Calculated properties

compound	symmetry	case	functional	remark	result	expt.
β-Sn	I41/amd	-	PBE	without LO-TO splitting	top optical phonon 117 cm⁻¹	highest zone-centre phonon 126.6 cm⁻¹ (β-Sn, Γ5 mode, zero-pressure value of fit to pressure data, Raman spectroscopy)
CrNbC$_{2}$	No. 166	-	AM05	-	density of states within about 0.2 eV of the Fermi level 0.620 states/eV per atom; mean Fermi velocity 3.296 10⁵ m/s; spin polarisation near the Fermi level 34.70 %; largest spin moment on one atom 1.578 μB	-
Ba3ZrSn2O9	P-3m1	-	PBEsol	doubtful	hole mass (harmonic mean over directions) 1.113 m_e	-
antiperovskite Mn$_{3}$GaC	-	-	r²SCAN	doubtful	energy of formation -0.19 eV per atom	-
Sr$_{2}$AlTaO$_{6}$	No. 123	uniaxial [100] strain of -0.5%	vdW-DF-cx	-	calculated smallest direct gap 1.697 eV	-
Pb3S2Te	Cmmm	-	PET-OMat-S (machine-learned potential)	-	energy of formation -0.45 eV per atom	-
Lu$_{2}$IrNi	No. 225	-	r²SCAN	-	density of states within about 0.2 eV of the Fermi level 0.478 states/eV per atom; mean Fermi velocity 6.620 10⁵ m/s	-
CoFe	Cmmm	-	PBEsol	-	energy of formation 0.01 eV per atom	-
Ge2STe	Cm	-2.4% uniaxial strain along [100]	rev-vdW-DF2	doubtful	hole mass (harmonic mean over directions) 0.149 m_e	-
CuAlCr4S8	F-43m	+0.75% biaxial strain in the (001) plane	PBE	-	volume 17.8 Å³ per atom	-
GaVO$_{4}$	No. 65	-	HSE06	-	calculated band gap 1.72 eV	-
ordered Mg$_{0.4}$Zn$_{0.6}$O	No. 160	uniaxial [0001] strain of -2%	PBEsol+D3	-	volume 11.7 Å³ per atom	-
Cr$_{2}$SO$_{9}$	No. 65	-	SevenNet-0 (machine-learned potential)	-	volume 11.9 Å³ per atom	-
YSc$_{2}$AlN$_{4}$	No. 8	+2% isotropic strain within the (001) plane	PBEsol	-	calculated band gap 0.20 eV	-
Ge$_{2}$Ga$_{2}$Se$_{5}$	No. 164	-	rev-vdW-DF2	-	volume 22.1 Å³ per atom	-
defect chalcopyrite CdGa$_{2}$Se$_{4}$	-	+2% isotropic strain within the (110) plane	LDA	-	calculated smallest direct gap 1.110 eV	unstrained CdGa2Se4 (I-4): smallest direct gap 2.41 eV (direct, optical absorption)